DFT results

- Au₄In₂SnSb (I4/mmm, No. 139): DFT (r2SCAN) volume 23.0 Å³ per atom
- Ga₂AlB₃As₆ (Cm, No. 8), neutral B vacancy (VB) (site 3 of 3), 48-atom supercell, elemental reference states: DFT-PBEsol (remark: doubtful: it relaxed to a cell whose proportions differ from the given one's by over 8%) E_form 1.30 eV
- ordered ZnAl₀.₂₅In₀.₇₅NO (P1, No. 1): MACE-MPA-0 (machine-learned potential) formation energy per atom -0.94 eV/atom
- Ag5Zn2Ga4 (C2/m): DFT (LDA) density of states N(E) averaged over approximately E_F ± 0.4 eV 0.286 states/eV per atom
- RuIr₃O₈ (Immm, No. 71), neutral O self-interstitial (Oᵢ), 24-atom supercell, elemental reference states: DFT (r2SCAN) E_form 3.66 eV
- dinickel boride (Fm-3m, No. 225), (311) slab, 8.7 Å thin film: hybrid DFT (HSE06) computed band gap 0.00 eV; vs experimental value: bulk Ni2B (I4/mcm): band gap 0 eV (metallic, no gap)
- SrCaCu2P2 (P-3m1): DFT-PBEsol (remark: doubtful: the average over energy may be far from the value at the Fermi level itself, and can even change the other way) density of states N(E) averaged over approximately E_F ± 0.4 eV 0.182 states/eV per atom
- Sc₃NiAu₂ (P-3m1, No. 164), (10-10) slab, 4.0 Å thin film: DFT (r2SCAN) density of states N(E) averaged over approximately E_F ± 0.2 eV 0.902 states/eV per atom
- Nb2CN (P63/mmc), (11-20) surface, 7.8 Å film: MS-PBEl electron work function 3.40 eV
- LaSe2 (P21/c), (001) surface, 4.2 Å film: DFT-PBEsol ionization energy 5.86 eV
- NiAuSn₄ (P2₁/c, No. 14), (010) slab, 12.7 Å thin film: r2SCAN+rVV10 γ_surf 0.68 J/m2
- Hf₃Te₂ (I4/mmm, No. 139), S atom occupying a Te lattice site (STe), 10% S-doped: r2SCAN+D3(BJ) density of states N(E) averaged over approximately E_F ± 0.4 eV 0.479 states/eV per atom
- RbNaHgF₆ (P312, No. 149), (11-20) slab, 8.8 Å thin film: PBEsol+D3(BJ) ionization energy 7.56 eV
- 1T-SiTe2 (P-3m1), Bi substituting for Te, 1 in 36: r2SCAN+rVV10 (remark: doubtful: it includes the strain energy of another functional's geometry) substitution energy 0.72 eV
- NaCl-type hafnium carbide, Mg atom occupying a Hf lattice site (MgHf), site fraction 1/16: DFT (r2SCAN) a-axis length 4.634 Å, ⟨d⟩ from the doped site to its 6 NNs 2.369 Å, ΔV/V (per-atom volumes) -0.007 %
- β-KP₂BiSe₆, neutral Se-on-Bi antisite (SeBi), calculated in a cell of 40 atoms: hybrid DFT (HSE06) mean outward NN displacement Δr around the defect 0.024 Å, maximum host-atom displacement Δr_max 0.191 Å
- ordered Ba₀.₅Ca₀.₅Pb₂ (Pnma, No. 62): DFT (r2SCAN) ρ 8.207 g/cm^3, nearest-neighbor distance averaged over all atoms 3.220 Å, a-axis length 9.519 Å, unit cell dimension b 7.253 Å, c lattice constant 11.80 Å, mean nearest-neighbour (NN) distance of barium for a coordination number of 9 3.636 Å
- Pd₃InSn (C2/m, No. 12): hybrid DFT (HSE06) density of states N(E) averaged over approximately E_F ± 0.2 eV 0.254 states/eV per atom
- Ba₂PdPH (P2₁/m, No. 11), (100) slab, 13.0 Å thin film: AM05 electron affinity (EA) 0.34 eV
- Hf6NO (R-3), neutral N vacancy, 32-atom cell: DFT (r2SCAN) mean outward NN displacement Δr around the defect 0.018 Å, maximum host-atom displacement Δr_max 0.063 Å
- Ca₃SeC₃ (P-6m2, No. 187): MACE-MPA-0 (machine-learned potential) wavenumber of the lowest-lying optical phonon at the Brillouin zone centre (negative if imaginary) 102.5 cm⁻¹
- Zr6InC (R-3), B substituting for C, 1 in 4: vdW-DF2 (remark: doubtful: the average over energy may be far from the value at the Fermi level itself, and can even change the other way) density of states N(E) averaged over approximately E_F ± 0.4 eV 1.027 states/eV per atom
- Sc₈C₂O (C2/m, No. 12): DFT (r2SCAN) a-axis length 11.22 Å, unit cell dimension b 6.669 Å, c lattice constant 5.587 Å
- Zr4NiGa (P4/mcc), (101) surface, 8.2 Å film: DFT (LDA) electron work function 3.87 eV